Computed values

At the ωB97M-V/SMD//B3LYP-D4 level, the second intermediate in the aqueous cleavage of the Si-O bond of Si(OH)F2-OSiH3 (a cluster model of SiO2) by F⁻ with NH4⁺ (3 further explicit waters, etchant at 1 mol/L, its parts already together, associative path; at this point: adduct) shows a Si-O WBO (bond to leaving group) of 0.54, a central Si atomic charge (IAO) of 1.93 e and an IAO atomic charge on the departing O atom of -1.01 e.
At the ωB97M-V/SMD//B3LYP-D4 level, the second transition state in the aqueous cleavage of the Si-O bond of Si(OH)2F-OSi(OH)3 (a cluster model of SiO2) by HF with acetic acid (3 further explicit waters, etchant at 1 mol/L, its parts already together, associative path; at this point: 2 H transfers) shows a Si-O WBO (bond to leaving group) of 0.46, a central Si atomic charge (IAO) of 1.97 e and an IAO atomic charge on the departing O atom of -0.93 e.
According to ωB97M-V/SMD//B3LYP-D4, the second intermediate in the aqueous cleavage of the Si-O bond of Si(OSiH3)(OH)F-OSiH3 (a cluster model of SiO2) by water (helped by H3PO4) (3 further explicit waters, etchant at 1 mol/L, associative path; at this point: adduct) has a Si-O WBO (bond to leaving group) of 0.50, a central Si atomic charge (IAO) of 1.91 e and an IAO atomic charge on the departing O atom of -0.99 e.
According to ωB97M-V/SMD//B3LYP-D4, the first intermediate in the aqueous cleavage of the Si-O bond of SiF3-OSi(OH)F2 (a cluster model of SiO2) by F⁻ (3 further explicit waters, etchant at 1 mol/L, associative path; at this point: adduct) has a Si-O WBO (bond to leaving group) of 0.64, a central Si atomic charge (IAO) of 2.01 e and an IAO atomic charge on the departing O atom of -1.03 e.
According to ωB97M-V/SMD//B3LYP-D4, transition state 2 for aqueous-phase rupture of the Si–O bond by H$_3$PO$_4$ plus H$_3$O⁺ in a Si(OH)$_3$-OSiH$_3$ cluster representing SiO$_2$ (3 further explicit waters, etchant at 1 mol/L, its parts already together, associative path; at this point: H transfer) has a Si-O WBO (bond to leaving group) of 0.49, a central Si atomic charge (IAO) of 1.89 e and an IAO atomic charge on the departing O atom of -0.92 e.
At the ωB97M-V/SMD//B3LYP-D4 level, the first transition state in the aqueous cleavage of the Si-O bond of Si(C2H5)(OH)2-OSiH3 (a cluster model of a low-k film or a silane's monolayer) by F⁻ (3 further explicit waters, etchant at 1 mol/L, associative path; at this point: Si-F forms) shows a Si-O WBO (bond to leaving group) of 0.64, a central Si atomic charge (IAO) of 1.80 e, an IAO atomic charge on the departing O atom of -1.03 e and a forming-bond Si–F Wiberg index of 0.20.
At the ωB97M-V/SMD//B3LYP-D4 level, the third transition state in the aqueous cleavage of the Si-O bond of Si(OH)2F-OSi(OH)3 (a cluster model of SiO2) by HF with H3PO4 (3 further explicit waters, etchant at 1 mol/L, its parts already together, associative path; at this point: Si-O breaks) shows a Si-O WBO (bond to leaving group) of 0.22, a central Si atomic charge (IAO) of 2.01 e and an IAO atomic charge on the departing O atom of -0.87 e.
According to ωB97M-V/SMD//B3LYP-D4, the second transition state in the aqueous cleavage of the Si-O bond of Si(C2H5)(OH)2-OSiH3 (a cluster model of a low-k film or a silane's monolayer) by OH⁻ (3 further explicit waters, etchant at 1 mol/L, associative path; at this point: Si-O breaks) has a Si-O WBO (bond to leaving group) of 0.24, a central Si atomic charge (IAO) of 1.77 e and an IAO atomic charge on the departing O atom of -1.06 e.
According to ωB97M-V/SMD//B3LYP-D4, the first intermediate in the aqueous cleavage of the Si-O bond of SiH2(OSiH3)-OSiH3 (a cluster model of hydrogen silsesquioxane) by H3PO4 (3 further explicit waters, etchant at 1 mol/L, associative path; at this point: adduct) has a Si-O WBO (bond to leaving group) of 0.54, a central Si atomic charge (IAO) of 1.32 e and an IAO atomic charge on the departing O atom of -1.01 e.
According to ωB97M-V/SMD//B3LYP-D4, the second intermediate in the aqueous cleavage of the Si-O bond of SiF3-OGe(OH)3 (a cluster model of SiGe's oxide) by HF (3 further explicit waters, etchant at 1 mol/L, associative path; at this point: adduct) has a Si-O WBO (bond to leaving group) of 0.49, a central Si atomic charge (IAO) of 1.99 e and an IAO atomic charge on the departing O atom of -0.90 e.
According to ωB97M-V/SMD//B3LYP-D4, the first intermediate in the aqueous cleavage of the Si-O bond of Si(OH)3-OSi(OH)3 (a cluster model of SiO2) by acid hydrolysis with H3O⁺ (4 further explicit waters, etchant at 1 mol/L, associative path; at this point: adduct) has a Si-O WBO (bond to leaving group) of 0.69, a central Si atomic charge (IAO) of 1.90 e and an IAO atomic charge on the departing O atom of -1.02 e.
According to ωB97M-V/SMD//B3LYP-D4, the second reaction intermediate (IM2) in the aqueous-phase Si–O scission of the SiO$_2$ model cluster Si(OH)$_2$F-OSiH$_3$ by HF (no further explicit waters, etchant at 1 mol/L, associative path; at this point: adduct) has a Si-O WBO (bond to leaving group) of 0.32, a central Si atomic charge (IAO) of 2.00 e and an IAO atomic charge on the departing O atom of -0.82 e.
According to ωB97M-V/SMD//B3LYP-D4, the second intermediate in the aqueous cleavage of the Si-O bond of Si(OH)2F-OSiH3 (a cluster model of SiO2) by NH2OH (by its O) (3 further explicit waters, etchant at 1 mol/L, associative path; at this point: adduct) has a Si-O WBO (bond to leaving group) of 0.39, a central Si atomic charge (IAO) of 1.91 e and an IAO atomic charge on the departing O atom of -0.85 e.
At the ωB97M-V/SMD//B3LYP-D4 level, the first transition state in the aqueous cleavage of the Si-O bond of Si(OH)3-OAl(OH)2(H2O) (a cluster model of a silicate of Al) by water (helped by H3PO4) (3 further explicit waters, etchant at 1 mol/L, associative path; at this point: Si-O forms) shows a Si-O WBO (bond to leaving group) of 0.79, a central Si atomic charge (IAO) of 1.90 e, an IAO atomic charge on the departing O atom of -1.06 e and a forming-bond Si–O Wiberg index of 0.21.
According to ωB97M-V/SMD//B3LYP-D4, the first transition state in the aqueous cleavage of the Si-O bond of Si(OH)3-OSiH3 (a cluster model of SiO2) by NH2O⁻ (3 further explicit waters, etchant at 1 mol/L, associative path; at this point: Si-O forms) has a Si-O WBO (bond to leaving group) of 0.62, a central Si atomic charge (IAO) of 1.87 e, an IAO atomic charge on the departing O atom of -1.04 e and a forming-bond Si–O Wiberg index of 0.24.
At the ωB97M-V/SMD//B3LYP-D4 level, the first transition state in the aqueous cleavage of the Si-O bond of Si(OSiH3)3-OH (a cluster model of SiO2) by HO2⁻ (keeping its O-O bond) (3 further explicit waters, etchant at 1 mol/L, associative path; at this point: Si-O forms) shows a Si-O WBO (bond to leaving group) of 0.76, a central Si atomic charge (IAO) of 1.88 e, an IAO atomic charge on the departing O atom of -0.93 e and a forming-bond Si–O Wiberg index of 0.21.
At the ωB97M-V/SMD//B3LYP-D4 level, the first intermediate in the aqueous cleavage of the Si-O bond of Si-OH at a corner of the cage Si4O6, whose other corners bear H (a cluster model of SiO2) by HF2⁻ (3 further explicit waters, etchant at 1 mol/L, associative path; at this point: adduct) shows a Si-O WBO (bond to leaving group) of 0.72, a central Si atomic charge (IAO) of 1.90 e, an IAO atomic charge on the departing O atom of -0.86 e and a Wiberg bond order of the new Si–F bond of 0.51.
At the ωB97M-V/SMD//B3LYP-D4 level, the fourth transition state in the aqueous cleavage of the Si-O bond of Si(OH)F2-OSiH3 (a cluster model of SiO2) by water (helped by acetic acid) (3 further explicit waters, etchant at 1 mol/L, associative path; at this point: Si-O breaks) shows a Si-O WBO (bond to leaving group) of 0.23, a central Si atomic charge (IAO) of 1.99 e and an IAO atomic charge on the departing O atom of -0.86 e.
According to ωB97M-V/SMD//B3LYP-D4, the first reaction intermediate formed when HF breaks the Si-O bond of SiF$_3$-OSi(OSiH$_3$)$_3$ (a model cluster for SiO$_2$) in water (3 further explicit waters, etchant at 1 mol/L, associative path; at this point: adduct) has a Si-O WBO (bond to leaving group) of 0.66, a central Si atomic charge (IAO) of 2.06 e and an IAO atomic charge on the departing O atom of -1.01 e.
According to ωB97M-V/SMD//B3LYP-D4, the second intermediate in the aqueous cleavage of the Si-O bond of SiF3-OPO(OH)2 (a cluster model of phosphosilicate glass) by water (3 further explicit waters, in pure water, associative path; at this point: adduct) has a Si-O WBO (bond to leaving group) of 0.51, a central Si atomic charge (IAO) of 2.03 e and an IAO atomic charge on the departing O atom of -0.99 e.
At the ωB97M-V/SMD//B3LYP-D4 level, the first intermediate in the aqueous cleavage of the Si-O bond of Si(OH)3-OSiH3 (a cluster model of SiO2) by NH2OH (by its O) (3 further explicit waters, etchant at 1 mol/L, associative path; at this point: adduct) shows a Si-O WBO (bond to leaving group) of 0.59, a central Si atomic charge (IAO) of 1.86 e and an IAO atomic charge on the departing O atom of -1.04 e.
At the ωB97M-V/SMD//B3LYP-D4 level, the fourth transition state in the aqueous cleavage of the Si-O bond of Si(OH)3-OSi(OH)3 (a cluster model of SiO2) by water (helped by NH4⁺) (3 further explicit waters, etchant at 1 mol/L, associative path; at this point: Si-O breaks) shows a Si-O WBO (bond to leaving group) of 0.23, a central Si atomic charge (IAO) of 1.90 e and an IAO atomic charge on the departing O atom of -0.86 e.
At the ωB97M-V/SMD//B3LYP-D4 level, the first intermediate in the aqueous cleavage of the Si-O bond of Si(OH)2-O in the ring Si(OH)2O(SiH2O)4 (a cluster model of SiO2) by H3PO4 (3 further explicit waters, etchant at 1 mol/L, associative path; at this point: adduct) shows a Si-O WBO (bond to leaving group) of 0.58, a central Si atomic charge (IAO) of 1.87 e and an IAO atomic charge on the departing O atom of -1.03 e.
At the ωB97M-V/SMD//B3LYP-D4 level, the third transition state for Si–O bond cleavage in Si(OH)$_3$-OSiH$_3$ (SiO$_2$ cluster model) by H$_3$PO$_4$ in water (3 further explicit waters, etchant at 1 mol/L, associative path; at this point: Si-O breaks) shows a Si-O WBO (bond to leaving group) of 0.18, a central Si atomic charge (IAO) of 1.91 e and an IAO atomic charge on the departing O atom of -0.88 e.